Calculated properties

Crystal & System & Theory & Remark & Result \\
\hline
monoclinic HfO2(-111) with a hydroxylated surface of 2.3 μ1-OH and 2.3 bridging OH per nm², in which 4.6 OH per nm² were replaced by F & recoil ejection of HfF from the surface, kick along the outward normal to the group HfF as a whole with ligands that it shared with its neighbours, which has 5 Hf-O, 1 Hf-F and 1 F-Hf bonds to the surface and whose Hf lies 1.19 Å below the highest atom, 1.31 nm² cell at 0 K, one trajectory after a recoil of 19.54 eV, the departing fragment being the kicked atoms with any ligands that hung on them, less any that have broken away & r2SCAN molecular dynamics & may be off, as the trajectory didn't conserve energy well & rise of the departing fragment at 147.75 fs 3.50 Å; rise of the departing fragment at 201.37 fs 4.02 Å; rise of the departing fragment at 270 fs 4.50 Å \\
β-Si3N4(0001) surface with NH2 and NH densities of 6.0 and 6.0 nm⁻², then with 0.7 nm⁻² of HF added & recoil ejection of SiF(NH2) from the surface, kick along the outward normal to the group SiF(NH2) as a whole, which has 2 Si-N bonds to the surface and whose Si lies 1.57 Å below the highest atom, 1.50 nm² cell at 0 K, one trajectory after a recoil of 13.35 eV, the departing fragment being the kicked atoms with any ligands that hung on them, less any that have broken away & r2SCAN molecular dynamics & may be off, as the trajectory didn't conserve energy well & rise of the departing fragment at 8.34 fs 0.51 Å; rise of the departing fragment at 17.97 fs 1.02 Å; rise of the departing fragment at 30.47 fs 1.53 Å; rise of the departing fragment at 49.58 fs 2.02 Å; rise of the departing fragment at 79.58 fs 2.50 Å; rise of the departing fragment at 126.02 fs 3.01 Å \\